First-principles data

Calculations on Na<sub>4</sub>IrO<sub>4</sub> (C2/m) with r2SCAN yield an average distance from the Na site to its first coordination shell of 2.435 Å.
Calculations on Na<sub>2</sub>TlGaSe<sub>6</sub> (Cm) with PBEsol yield an average distance from the Na site to its first coordination shell of 3.424 Å.
With r2SCAN, we obtain for Na<sub>5</sub>InO<sub>4</sub> (P2/m) an average distance from the Na site to its first coordination shell of 2.462 Å.